Calculated properties

LAK on r²SCAN geometries gives a Ga atom (bonded to 4 O; 3.46 Å from the defect) at an O vacancy (charge 0; the missing O was bonded to 1 Ga and 3 Zn; nearest metals Zn at 1.4 Å, Zn at 1.8 Å, Zn at 2.1 Å, Ga at 2.2 Å and Ga at 3.5 Å) in a-GaZnO (Ga:Zn = 1:1) (remark: such values missed their lab check; a learned potential made the glass) a C_Q(⁷¹Ga) of 16.1 MHz.
RPBE at r²SCAN's lattice gives interstitial O in hexagonal La2O3 [P-3m1] (charge 0, at a 6-fold site of O, Ci but nearly C2h symmetry, local vibrational mode: the only one, mainly a stretch of O-O) (remark: its lab check passed, but had no case like this) a harmonic frequency ω of 894 1/cm.